First-principles data

Task: estimate the optB88-vdW result for LaIrGa₅ (P4/mmm, tetragonal) (in the unit cell of LaCoGa₅).
Answer: density of states within about 0.2 eV of the Fermi energy 0.300 states/eV per atom

Task: estimate the hybrid DFT (HSE06) result for Hf₆ScGaN (P3m1, trigonal).
Answer: density of states within about 0.2 eV of the Fermi energy 0.587 states/eV per atom

Task: estimate the DFT (r2SCAN) result for Ir₂Cu₃Al₃ (P3m1, trigonal) ((0001) plane strained biaxially by +1.5%, remaining dimensions unchanged).
Answer: density of states within about 0.2 eV of the Fermi energy 0.291 states/eV per atom

Task: estimate the DFT (LDA) result for Ag₂SrO₂ (P-3m1, trigonal).
Answer: density of states within about 0.2 eV of the Fermi energy 0.465 states/eV per atom

Q: What does DFT (r2SCAN) give for ZrSi (Cmmm)?
A: The density of states within about 0.2 eV of the Fermi energy is 0.404 states/eV per atom and the mean Fermi velocity ⟨vF⟩ is 4.788 10⁵ m/s.

Task: estimate the DFT (LDA) result for Zr3Ti3Ir2 (R32).
Answer: density of states within about 0.2 eV of the Fermi energy 1.249 states/eV per atom

Task: estimate the WC result for tetragonal TaRu.
Answer: density of states within about 0.2 eV of the Fermi energy 1.010 states/eV per atom and mean Fermi velocity ⟨vF⟩ 4.803 10⁵ m/s

Q: What does DFT (r2SCAN) give for Hf₂Sc₄CuAu (Pmmm, orthorhombic) (sheared by +1.5% between the [010] and [001] axes)?
A: The density of states within about 0.2 eV of the Fermi energy is 1.001 states/eV per atom, the elastic strain energy is 0.708 meV per atom and the τ_shear is 0.765 GPa.

Task: estimate the DFT (r2SCAN) result for Cs₂Sc₂Bi₂S (I4/mmm, tetragonal).
Answer: density of states within about 0.2 eV of the Fermi energy 0.256 states/eV per atom

Task: estimate the PBEsol+SOC result for alpha-Ti (P63/mmc).
Answer: density of states within about 0.2 eV of the Fermi energy 1.167 states/eV per atom and mean Fermi velocity ⟨vF⟩ 2.643 10⁵ m/s

Q: What does DFT (r2SCAN) give for PtSnMoS₆ (P3m1, trigonal) (in the unit cell of PtSnMoSe₆)?
A: The density of states within about 0.2 eV of the Fermi energy is 0.311 states/eV per atom.

Q: What does AM05 give for CoNi2Zn (P4/mmm)?
A: The density of states within about 0.2 eV of the Fermi energy is 1.410 states/eV per atom, the mean Fermi velocity ⟨vF⟩ is 1.890 10⁵ m/s, the spin polarization near the Fermi level is -74.55 % and the largest atomic spin magnetic moment is 1.435 μ_B.

Task: estimate the hybrid DFT (HSE06) result for RuCo2GeSi2 (Amm2).
Answer: density of states within about 0.2 eV of the Fermi energy 0.194 states/eV per atom, spin polarization near the Fermi level 21.50 % and largest atomic spin magnetic moment 1.234 μ_B

Q: What does DFT (LDA) give for Al₄NSb₃ (Amm2, orthorhombic) (4 GPa)?
A: The density of states within about 0.2 eV of the Fermi energy is 0.213 states/eV per atom.

Q: What does DFT-PBEsol give for Ru₇Al (I4/mmm, tetragonal)?
A: The density of states within about 0.2 eV of the Fermi energy is 1.118 states/eV per atom.

Task: estimate the DFT (r2SCAN) result for ZrTi₂N (Cmmm, orthorhombic).
Answer: density of states within about 0.2 eV of the Fermi energy 0.420 states/eV per atom, mean Fermi velocity ⟨vF⟩ 3.781 10⁵ m/s, G_VRH 96.43 GPa, Young's modulus (Voigt–Reuss–Hill average) 237.8 GPa, isotropic Poisson ratio (VRH) 0.233 and isotropic aggregate VP 7.097 km s⁻¹

Task: estimate the DFT (r2SCAN) result for Zr₈Rh (I4/mmm, tetragonal) (remark: doubtful).
Answer: density of states within about 0.2 eV of the Fermi energy 1.339 states/eV per atom

Task: estimate the MGGAC result for UCoP₂ (P4/nmm, tetragonal) (+1% axial strain in the [001] direction).
Answer: density of states within about 0.2 eV of the Fermi energy 0.649 states/eV per atom, spin polarization near the Fermi level 68.96 % and largest atomic spin magnetic moment 1.911 μ_B

Task: estimate the DFT-PBEsol result for HfCo₄Al₅ (P4/mmm, tetragonal).
Answer: density of states within about 0.2 eV of the Fermi energy 0.437 states/eV per atom

Task: estimate the TPSS result for Pt₆InSb (P4/mmm, tetragonal).
Answer: density of states within about 0.2 eV of the Fermi energy 0.369 states/eV per atom

Task: estimate the hybrid DFT (HSE06) result for TlFeSe₂ (C2/m, monoclinic) (-1% axial strain in the [010] direction) (remark: not the ground state; doubtful: this method may have relaxed the cell to another structure than the given one).
Answer: density of states within about 0.2 eV of the Fermi energy 0.162 states/eV per atom

Task: estimate the LAK result for Rh₄CuAl₅ (P4/mmm, tetragonal) ((001) plane strained biaxially by +2.4%, remaining dimensions unchanged) (remark: doubtful).
Answer: density of states within about 0.2 eV of the Fermi energy 0.274 states/eV per atom

Q: What does DFT (r2SCAN) give for Hf3Zr2N5 (C2/m) (on the lattice of Hf3Nb2N5)?
A: The density of states within about 0.2 eV of the Fermi energy is 0.293 states/eV per atom.

Q: What does MVS give for Ta3W2Nb3 (Imm2) (at 12 GPa)?
A: The density of states within about 0.2 eV of the Fermi energy is 0.945 states/eV per atom.

Q: What does hybrid DFT (HSE06) give for VPb (P2₁3, cubic)?
A: The density of states within about 0.2 eV of the Fermi energy is 0.465 states/eV per atom.

Task: estimate the DFT-PBEsol result for VMo₈ (I4/mmm, tetragonal) ((001) plane strained biaxially by +2.4%, remaining dimensions unchanged).
Answer: density of states within about 0.2 eV of the Fermi energy 0.585 states/eV per atom, elastic strain energy 31.73 meV per atom and average in-plane stress (tensile positive) 13.69 GPa

Task: estimate the PBEsol+SOC result for Gd2C (R-3m).
Answer: density of states within about 0.2 eV of the Fermi energy 0.699 states/eV per atom, largest atomic spin magnetic moment 6.937 μ_B and maximum absolute local orbital moment 0.007 μ_B

Q: What does hybrid DFT (HSE06) give for SrAu₃Ge (P4/nmm, tetragonal)?
A: The density of states within about 0.2 eV of the Fermi energy is 0.396 states/eV per atom.

Task: estimate the DFT-PBEsol result for BaCdCu₂P₂ (P-3m1, trigonal) (in the unit cell of BaMgCu₂P₂).
Answer: density of states within about 0.2 eV of the Fermi energy 0.119 states/eV per atom

Task: estimate the DFT (r2SCAN) result for Sn3S (Pmm2) (+1% biaxial strain in the (001) plane) (remark: doubtful: the k-mesh, or the interpolation on it, may be too coarse).
Answer: density of states within about 0.2 eV of the Fermi energy 0.341 states/eV per atom and mean Fermi velocity ⟨vF⟩ 8.293 10⁵ m/s

Q: What does rev-vdW-DF2 give for Ca₂PdAu₃In₂ (P3m1, trigonal) ((0001) plane strained biaxially by +2%, remaining dimensions unchanged)?
A: The density of states within about 0.2 eV of the Fermi energy is 0.481 states/eV per atom.

Task: estimate the HISS result for Pu₄As₃P (Pm-3m, cubic) (remark: doubtful: the cells may be in different spin or electronic states, so their differences needn't come from the stated change).
Answer: density of states within about 0.2 eV of the Fermi energy 0.837 states/eV per atom, spin polarization near the Fermi level 94.53 % and largest atomic spin magnetic moment 4.940 μ_B